Computed values

Task: estimate the ωB97M-V/SMD//B3LYP-D4 with 12 explicit outer waters and a learned potential's vibrations result for the aqueous conversion of [Zr(C6H12NO3)(OH)(H2O)] (octahedral, singlet, ligand bound by 3 alcohol O and 1 amine N) to [Zr(C6H13NO3)(OH)2] (octahedral, singlet, ligand bound by 2 alcohol O, 1 alcohol OH and 1 amine N, protonated at coordinated alcohol O) (balanced by liquid water; ligand, in any protonation state: triethanolamine) (remark: not checked against measurements; unsure by about 10 kJ/mol).
Answer: standard Gibbs energy change at 25 °C 7.0 kJ/mol

Task: estimate the CCSD(T)//ωB97X-D3(BJ) result for the dipolar dissociation (DD) of an isolated AlCl(NiPr₂) molecule by electron impact to give AlCl⁻ and isomerized NiPr₂⁺ (remark: not checked against measurements).
Answer: thermochemical threshold energy at 0 K 6.40 eV

Task: estimate the transition-state theory on RPBE//r²SCAN+rVV10 result for the reaction Al-N-H* + AlMe3 → Al-N-AlMe2* + CH4 (next cycle's ligand exchange; following N-H* + AlMe3 → N-AlMe2* + CH4 and then N-AlMe2* + NH3 → N-AlMe(NH2)* + CH4 and then N-AlMe(NH2)* + NH3 → N-Al(NH2)2* + CH4; the grafted Al is bonded to one N and two NH2 of the surface) on β-Si3N4(0001) with 6.0 NH2 and 6.0 NH per nm² (1.50 nm² cell) (remark: r2SCAN+rVV10 missed its lab check on barriers; other bonds change too).
Answer: log10 of the rate of crossing the barrier in s⁻¹ (from the gas at 1 Torr, per free site, 400 °C) -4.6, log10 of the rate constant of crossing the barrier in s⁻¹ (from the adsorbed state, 100 °C) -4.9, log10 of the rate constant of crossing the barrier in s⁻¹ (from the adsorbed state, 200 °C) -1.2, log10 of the rate constant of crossing the barrier in s⁻¹ (from the adsorbed state, 300 °C) 1.2 and log10 of the rate constant of crossing the barrier in s⁻¹ (from the adsorbed state, 400 °C) 2.9

Task: estimate the DD-PBE0 on HSE06 geometries result for Mg on Ti's site next to interstitial H in anatase TiO2 (I41/amd) (charge 0, spin 1/2, about Cs symmetry, nucleus: Ti with 6 O at 1.84 to 2.06 Å, 2.06 Å from the atom with the most spin, the lower in isotropic coupling's size of 2 such) (remark: this charge is never the stable one).
Answer: isotropic ⁴⁷Ti hyperfine coupling a 3.06 MHz, axial ⁴⁷Ti hyperfine coupling b (A∥ = a + 2b) -0.18 MHz, quadrupole coupling eQVzz/h of ⁴⁷Ti 16.4 MHz and net spin on the atom (in its Voronoi cell) -0.023 electrons

Task: estimate the hybrid DFT (HSE06) result for N on O's site near the interface of amorphous Al2O3 on amorphous InGa3Zn2O8 (1.8 Å into the amorphous Al2O3 from interface 1, at a site bonded to 2 Al + 1 Ga) (remark: one site in one model).
Answer: net spin moment (charge state -1) 0.00 μB, length of the N atom's shortest bond, to Al (charge state -1) 1.897 Å and intrinsic atomic orbital (IAO) charge of the N atom (charge state -1) -1.02 e

Q: What does r²SCAN+rVV10 give for the reaction HF(g) → HF(surface, split or whole) on diamond(100)-(2×1), with one H on each dimer atom, after adsorbing 3.0 HF per nm² (1.01 nm² cell) (remark: this method missed its lab check on metals; a rebuilt layer, which a real surface needn't reach)?
A: The mean reaction energy (from zero up to this coverage) is 0.03 eV and the mean reaction energy (from 2.0 per nm² up to this coverage) is -0.50 eV.

Task: estimate the rev-vdW-DF2//r²SCAN+rVV10 result for the removal of one surface atom as Al(g) on initially clean Al(100) after adsorption of 18.9 S atoms per nm² (1.27 nm² surface cell) (remark: not checked against measurements; a rebuilt layer, which a real surface needn't reach; an upper bound).
Answer: removal energy (at the easiest site found, with any ligands taken from the surface) 5.09 eV

Task: estimate the DFT (r2SCAN) result for a defect pair of a magnesium-for-hafnium substitution and a tantalum-for-hafnium substitution in ordered Hf₀.₅Zr₀.₅O₂ (Pc, monoclinic) (polar orthorhombic phase, Hf and Zr in alternate (001) planes, charge -1, atom: O with 1 Ta at 1.87 Å, 1 Zr at 2.22 Å and 1 Mg at 2.28 Å, 1.9 Å from the defect).
Answer: Bader charge of O (ground state) -1.24 e and change in the Bader charge of O (from the perfect crystal) 0.08 e

Q: What does RPBE give for an O vacancy near the interface of amorphous SiO2 on monolayer MoS2 (4.5 Å into the amorphous SiO2 from interface 1, total charge 0, reaction: Si-Si + H2O → Si-OH + H-Si) (remark: one path at one site in one model; may include a change elsewhere in the stack; the products have a lower arrangement; not checked against measurements)?
A: The reverse barrier is 2.68 eV.

Q: What does HSE06 on r²SCAN geometries give for an O atom (bonded to 3 In and 1 Zn at 2.05 to 2.34 Å) in amorphous In-Zn-O with In:Zn = 2:1 (quenched structure 8, no defects) (remark: such values missed their lab check; a learned potential made the glass)?
A: The quadrupole coupling C_Q of ¹⁷O is -3.78 MHz.

Task: estimate the r²SCAN ΔSCF result for a defect pair of a tin-for-hafnium substitution and a copper interstitial defect in monoclinic HfO₂ (P2₁/c, monoclinic) (charge +1, atom: Sn with 7 O at 2.05 to 2.54 Å and 1 Cu at 2.54 Å, part of the defect) (remark: such values missed their lab check, which had only other elements).
Answer: core-level Sn 3d binding-energy shift (relative to Sn on Hf's site at charge 0) 0.25 eV, initial-state part of the Sn 3d shift (relative to Sn on Hf's site at charge 0) 0.31 eV and final-state (screening) part of the Sn 3d shift (relative to Sn on Hf's site at charge 0) -0.06 eV

Q: What does ωB97X-D3(BJ) give for the transition state for the abstraction channel leading to Ga(CH₂)(CH₃)₂ + CHF₃ in the gas-phase reaction of Ga(CH₃)₃ with CF₃ (doublet pathway)?
A: The magnitude of the imaginary frequency is 1640 cm-1, the total Hirshfeld charge on the first reactant's atoms is 0.04 e and the net spin population on the first reactant's atoms is 0.49.